DFT results

Q: What does r²SCAN give for grain-boundary diffusion of S along the Σ11 (113)[1-10] symmetric tilt boundary of fcc Rh (remark: this method missed its lab check)?
A: The substitutional S energy relative to the most stable S site there is 0.01 eV, the energy of the S_Rh–v_Rh pair above the most favourable S configuration there is 0.73 eV and the energy penalty for S as an interstitial or interstitialcy relative to its most stable state there is 0.00 eV.